Calculated properties

r²SCAN run on (110) CoIn2Ni surface (space group P4/mmm, no. 123), 6.6 Å film finished: magnetic moment = 0.29 μ_B/atom